We ran MACE-MPA-0 (machine-learned potential) on As(Sb) (site 1 of 7) in Ga4Al3Sb7 (space group Cm) (substitution level 1/21) and found that its substitution energy is -0.43 eV.

When Ga(Ge) in SiGe2N4 (space group I-42d) (substitution level 1/8) is calculated with LDA (remark: doubtful: it includes the strain energy of another functional's geometry), the substitution energy is 0.79 eV.